DFT results

formula & space group & case & theory & remark & result \\
\hline
Se8 Ta1 Ti1 Zr2 & C2/m & neutral Se vacancy (site 3 of 4), 24-atom supercell & r²SCAN+D3(BJ) & - & DOS within ~0.4 eV of EF 0.309 states/eV per atom \\
Ca2CuGa3Al4 & C222 & Ge substituting for Ga (5-fold site), 1 in 9 & r²SCAN+SOC & - & DOS within ~0.4 eV of EF 0.256 states/eV per atom \\
Ag1 Cr1 Ti2 & P4/mmm & Fe incorporated on the Cr sublattice, dopant: Fe, 25% & MS2 & - & DOS within ~0.4 eV of EF 0.864 states/eV per atom \\
Co8Ge5Si3 & R3 & Pd substituting for Co (site 4 of 4), 1 in 16 & r²SCAN+rVV10 & - & DOS within ~0.4 eV of EF 0.353 states/eV per atom \\
Al1 C1 Cr1 Ti1 & P6̄m2 & - & hybrid DFT (HSE06) & - & DOS within ~0.4 eV of EF 0.454 states/eV per atom \\
Ga1 Mg1 Pd2 & P4/mmm & Li incorporated on the Ga sublattice, substitution level 1/8 & DFT (r2SCAN) & - & DOS within ~0.4 eV of EF 0.369 states/eV per atom \\
HfIrRhSn & I-4m2 & Fe substituting for Ir, 12.5% Fe & r²SCAN+SOC & doubtful: the average over energy may be far from the value at the Fermi level itself, and can even change the other way & DOS within ~0.4 eV of EF 0.310 states/eV per atom \\
Cu1 Pt7 & Fm3̄m & Sb incorporated on the Pt sublattice (next to 2 Cu and 10 Pt), substitution level 1/28 & DFT (r2SCAN) & - & DOS within ~0.4 eV of EF 0.998 states/eV per atom \\
Cu4 Si4 Zr3 & C2/m & - & DFT (r2SCAN) & - & DOS within ~0.4 eV of EF 0.398 states/eV per atom \\
Cu3 O4 Y1 & Pm3̄n & P incorporated on the O sublattice, substitution level 1/16 & DFT (PBEsol) & - & DOS within ~0.4 eV of EF 0.389 states/eV per atom \\
NiAs-type TiS & - & Co incorporated on the Ti sublattice, substitution level 1/18 & DFT (PBEsol) & - & DOS within ~0.4 eV of EF 0.634 states/eV per atom; spin polarization near the Fermi level -4.55 %; total magnetization of the cell 1.163 Bohr magnetons; largest local magnetic moment (spin contribution) 1.080 Bohr magnetons \\
C1 Cr1 Mo1 Si2 Y2 & Cm & Mn incorporated on the Cr sublattice, substitution level 1/4 & r²SCAN+rVV10 & - & DOS within ~0.4 eV of EF 0.395 states/eV per atom; spin polarization near the Fermi level 6.75 %; total magnetization of the cell 3.725 Bohr magnetons; largest local magnetic moment (spin contribution) 2.309 Bohr magnetons \\
CsCl-type PdCu & - & - & PBEsol+SOC & doubtful: the average over energy may be far from the value at the Fermi level itself, and can even change the other way & DOS within ~0.4 eV of EF 1.150 states/eV per atom \\
Al2 La3 O9 Ti1 & Cmmm & neutral O vacancy (site 3 of 4), 30-atom supercell & DFT-LDA & - & DOS within ~0.4 eV of EF 0.227 states/eV per atom; spin polarization near the Fermi level 40.17 %; total magnetization of the cell 1.837 Bohr magnetons; largest local magnetic moment (spin contribution) 0.790 Bohr magnetons \\
Fe2 Mn1 N1 Zn1 & P4/mmm & - & optB86b-vdW+SOC & - & DOS within ~0.4 eV of EF 1.082 states/eV per atom; largest local magnetic moment (spin contribution) 2.646 Bohr magnetons; magnitude of the largest atomic orbital magnetic moment 0.035 Bohr magnetons \\
Nb3Au2 & I4/mmm & Y substituting for Au, 1 in 10 & TM & - & DOS within ~0.4 eV of EF 0.716 states/eV per atom \\
ZnW17N18 & R3m & - & DFT (r2SCAN) & doubtful: the average over energy may be far from the value at the Fermi level itself, and can even change the other way & DOS within ~0.4 eV of EF 0.430 states/eV per atom \\
Si2 Ta1 & P3₂12 & Pb incorporated on the Si sublattice, substitution level 1/18 & r²SCAN+SOC & - & DOS within ~0.4 eV of EF 0.283 states/eV per atom \\
In1 Y2 Zn2 & P4/mbm & - & HSE03 & - & DOS within ~0.4 eV of EF 0.606 states/eV per atom \\
CrB-type ScSi & Cmcm & Ti incorporated on the Sc sublattice, substitution level 1/14 & hybrid DFT (HSE06) & - & DOS within ~0.4 eV of EF 0.374 states/eV per atom \\
Ge4 Nb1 Ni2 Zr1 & P4mm & - & DFT (PBEsol) & - & DOS within ~0.4 eV of EF 0.612 states/eV per atom; spin polarization near the Fermi level -4.24 %; largest local magnetic moment (spin contribution) 0.204 Bohr magnetons \\
Fe3W & Pm-3m & - & TM & - & DOS within ~0.4 eV of EF 0.882 states/eV per atom; spin polarization near the Fermi level -39.53 %; largest local magnetic moment (spin contribution) 0.770 Bohr magnetons \\
Ni2 Si2 Zr1 & I4/mmm & vanadium incorporated on the Si sublattice, substitution level 1/10 & r²SCAN+rVV10+SOC & - & DOS within ~0.4 eV of EF 0.615 states/eV per atom \\
TiVMo2N4 & P-6m2 & S substituting for N (next to 3 Mo and 3 V), 1 in 16 & rev-vdW-DF2 & - & DOS within ~0.4 eV of EF 0.419 states/eV per atom \\
Al2 Si2 Sr3 & Immm & Sn incorporated on the Si sublattice, dopant: Sn, 5.56% & DFT (PBEsol) & - & DOS within ~0.4 eV of EF 0.360 states/eV per atom \\
Au1 Cu1 Ge4 P4 & P2/c & - & DFT (r2SCAN) & - & DOS within ~0.4 eV of EF 0.298 states/eV per atom \\
Ag4 Cd1 Ge2 Se6 Te2 Zn1 & Pm & - & DFT (r2SCAN) & - & DOS within ~0.4 eV of EF 0.262 states/eV per atom; mixing energy relative to Ag₂ZnGeSe₃Te and Ag₂CdGeSe₃Te in the Amm2 structure 1.547 meV per atom \\
Nb5 S2 & I4/mmm & - & HISS & - & DOS within ~0.4 eV of EF 0.479 states/eV per atom \\
Co1 Ni6 Rh1 Ru8 & Cm & - & DFT (r2SCAN) & - & DOS within ~0.4 eV of EF 1.238 states/eV per atom; spin polarization near the Fermi level 3.90 %; largest local magnetic moment (spin contribution) 1.823 Bohr magnetons; mixing energy relative to Ru₄RhNi₃ and Ru₄CoNi₃ in the Imm2 structure -0.193 meV per atom \\
Mg3 Sn1 Zn8 & P3m1 & - & hybrid DFT (HSE06) & - & DOS within ~0.4 eV of EF 0.244 states/eV per atom \\
Eu1 Mg2 Sb2 & P3̄m1 & neutral Mg vacancy, 30-atom supercell & hybrid DFT (HSE06) & - & DOS within ~0.4 eV of EF 0.315 states/eV per atom; spin polarization near the Fermi level 48.98 %; total magnetization of the cell 40.43 Bohr magnetons; largest local magnetic moment (spin contribution) 6.926 Bohr magnetons \\
HfSb2 & P4/nmm & - & HSE12s+SOC & doubtful & DOS within ~0.4 eV of EF 0.295 states/eV per atom \\